Simulation summary

| Compound | Space group | Case | Functional | V/N [Å³ per atom] |
|---|---|---|---|---|
| Pb<sub>3</sub>Mg<sub>3</sub>SSe<sub>5</sub> | P3m1 | - | DFT-PBEsol | 23.8 |
| Ge<sub>5</sub>SiC<sub>4</sub> | Imm2 | at 9 GPa | DFT-PBEsol | 12.7 |